First-principles data

SrMgTe2 (space group P-3m1) | r²SCAN+rVV10 | shear elastic modulus: 25 GPa | Young's modulus E: 63 GPa
MnCo2Al4 (space group R-3m) | r2SCAN | average energy of a set of vacancies: 1.67 eV
Mg2HgTe3 (space group Pnnm) | r²SCAN+rVV10 | shear elastic modulus: 12 GPa | Young's modulus E: 31 GPa
Zr36Au17C17PS (space group Cm) | r2SCAN | net magnetic moment μ: 0.00 μB/atom
HfZrO4 (space group P-4m2) | HSE06 | net magnetic moment μ: 0.00 μB/atom
Sr2MgSe2F2 (110) (space group I4/mmm) | r2SCAN (remark: may be polar) | surface formation energy: 0.78 J/m²
Sc4HfN5 (space group I4/mmm) | r2SCAN | V/N: 11.4 Å3/atom
ordered CsMg0.5Zn0.5As (001) (space group P-4m2) | r²SCAN+rVV10 | semilocal ionization energy: 1.26 eV | semilocal electron affinity χ = E_vac − EC: 0.40 eV
GaAl2Se3 (space group C2/c), neutral Se vacancy (VSe) | r²SCAN+D4 | change in total supercell magnetisation on introducing a vacancy: 0.00 μ_B
Ca15Sn17O48 (space group R3) | B3LYP | computed bandgap energy: 3.06 eV
LiCuO (110) (space group I4/mmm) | PBEsol | surface formation energy: 0.42 J/m²
Na3AuGa4Si8O24 (space group P2) | r2SCAN | net magnetic moment μ: 0.00 μB/atom
Nb20Co3Pt6Al (space group P2/m) | r2SCAN | density: 10.81 g/cm3 | signed distance to the hull of all other phases (positive above): 29 meV atom⁻¹ | E_coh per atom: 6.42 eV per atom | density of states at the Fermi level: 0.84 per eV per atom
ordered Ba0.75Sr0.25F2 (space group I4/mmm) | r2SCAN | V/N: 18.9 Å3/atom
TmMg7B16 (space group P6/mmm), dilute Tm impurity | r2SCAN | dopant heat of solution ΔH_sol: -1.75 eV | dopant ΔH_sol at saturation: 0.66 eV | volume change per dopant atom: 6.7 Å^3 | binding energy E_bind between a dopant atom and a vacancy: 0.01 eV
CaSn3F12 (space group P21) | r2SCAN | density: 3.83 g/cm3 | signed distance to the hull of all other phases (positive above): 8 meV atom⁻¹ | E_coh per atom: 4.36 eV per atom
SrAg2GeS4 (space group I-42m) | the study of doping limits (r²SCAN, against HSE06's band edges) | EF − EV at the p-type doping limit: -0.98 eV | CBM energy minus n-type Fermi-level pinning energy: 0.92 eV
Mg2CdAs2 (space group P63mc), spin-restricted | r2SCAN | computed bandgap energy: 0.66 eV
MgAl6TcSi16O40(O2)4 (space group P1) | r²SCAN+rVV10 (remark: the magnetic order is undecided) | net magnetic moment μ: 0.04 μB/atom
CsTaMoSe2S2 (space group Pmm2), neutral S vacancy | r²SCAN+rVV10 | change in total supercell magnetisation on introducing a vacancy: 0.00 μ_B
Lu2Ni2In (space group Cmmm) | r2SCAN | bulk modulus: 92 GPa
CaCO3 (space group R3m) | r2SCAN | density: 2.93 g/cm3 | signed distance to the hull of all other phases (positive above): 55 meV atom⁻¹ | E_coh per atom: 6.02 eV per atom [experimental value: CaCO3 (R-3c): cohesive energy 2849.3 kJ/mol (298.15 K, enthalpy of atomisation at 298 K); CaCO3 (calcite, R-3c): density 2.72 g/cm³]
AgRe8Te8Se8Cl31 (space group P1) | HSE06+D3 | V/N: 26.2 Å3/atom
Fe3As (space group Pm-3n) | r2SCAN | density: 8.13 g/cm3 | signed distance to the hull of all other phases (positive above): 35 meV atom⁻¹ | E_coh per atom: 4.24 eV per atom | density of states at the Fermi level: 0.55 per eV per atom
CrPaO5 (space group Pbcm) | r2SCAN (remark: the crystal is unstable) | ΔE for O2 release: -0.05 eV per molecule
V13S16 (001) (space group P-1) | r2SCAN | surface formation energy: 0.51 J/m²
BaTa2O6 (space group P-31m) | r2SCAN | formation energy per atom: -3.27 eV per atom
ZnTa2O6 (space group Pbcn) | r2SCAN | bulk modulus: 179 GPa
HgTiO3 (space group P-1) | HSE06 | computed bandgap energy: 3.26 eV
GeO (space group P212121), Ga on Ge's site | the study of a defect (r²SCAN, against HSE06's band edges) | defect formation energy for a midgap Fermi level, minimized over the allowed atomic chemical potentials: 0.88 eV
Sr4La2Bi2Mg3NiTa4O24 (space group P-1) | r2SCAN (remark: the magnetic order is undecided) | largest atomic magnetic moment: 1.66 μ_B | μ0M: 0.05 T | ferromagnetic stabilization energy relative to the lowest competing magnetic order: -0.2 meV per magnetic atom
PdAs3 (space group Im-3) | r2SCAN | net magnetic moment μ: 0.00 μB/atom